## Te17I [#5]
rev-vdW-DF2 results
calculated HOMO-LUMO gap: 0.000 eV